Computed values

1. two-layer pseudowollastonite (CaSiO3), Mg-for-Ca substitution (site 2 of 2), 1 in 6: HSE06 hybrid DFT ΔE_sub 1.80 eV
2. MgPt7 (Fm-3m), Ag substituting for Pt (next to 12 Pt), 1 in 28: r2SCAN meta-GGA ΔE_sub 0.52 eV
3. Mo2 Re1 S8 Zr1 (Pmm2), Fe-for-Mo substitution (site 2 of 2), 1 in 4: vdW-DF-cx (remark: doubtful: it includes the strain energy of another functional's geometry) ΔE_sub 1.27 eV
4. linzhiite (FeSi2), Ag-for-Si substitution, 1 in 16: MS-PBEl (remark: doubtful: it includes the strain energy of another functional's geometry) ΔE_sub 1.51 eV
5. Ag2 Au2 Sr1 (I4/mmm), Pb-for-Ag substitution, 1 in 10: DFT (PBEsol) (remark: doubtful) ΔE_sub -0.01 eV
6. B1 Ir4 Mg2 Sc2 (I4/mmm), C-for-B substitution, 1 in 4: HSE06 hybrid DFT ΔE_sub 1.66 eV
7. Al4 Mo1 (Cm), Ga-for-Al substitution (site 6 of 7), 1 in 24: DFT (PBEsol) ΔE_sub -0.04 eV
8. Cu2ZnSiSe4 (Pmn21), In substituting for Zn, 1 in 4: BEEF-vdW (remark: doubtful: it includes the strain energy of another functional's geometry) ΔE_sub 1.14 eV